Compound	Space group	System	Theory	Result
Li4Cr3Ti3Nb2O16	Cm, #8	-	r2SCAN+U	formation energy -2.8 eV/atom
chalcopyrite MgSiP2	-	gap: HSE06, wavelength: 589, thickness: 500	DFT-r2SCAN	theoretical Kane energy of the transition across the least direct gap 0.00 eV
Rb3TaO4	Pnma	-	DD-RSH-CAM with spin-orbit coupling	theoretical band gap 7.6 eV
Ni2Co3O8(20-1)	C2/m, #12	-	DFT-r2SCAN	surface energy 1.2 J/m2
Ba24Pt3Ti20O69(CO3)	P3m1, #156	-	DFT-HSE06	theoretical band gap 3.6 eV
ZrIn3	I4/mmm, #139	-	DFT-r2SCAN	bulk modulus 84 GPa
Mg7SnMo16O32	I-42m, #121	-	r2SCAN+U	bulk modulus 154 GPa
La2IrGe2	C2/m, #12	-	DFT-r2SCAN	density 8.59 g/cm³; energy above competing phases 51 meV/atom; cohesive energy 5.45 eV/atom; states at Fermi level 0.52 per eV per atom
Nb4MoSn2Si	I4/mcm	-	DFT-r2SCAN	formation energy -0.3 eV/atom
Cs3W2N5	I41	(120) surface	DFT-r2SCAN	surface energy 0.9 J/m2
CdZn4Se5	I-4, #82	-	DFT-r2SCAN	electronic permittivity by r2SCAN 6.44
HfTiC2	R-3m, #166	-	DFT-r2SCAN	formation energy -1.0 eV/atom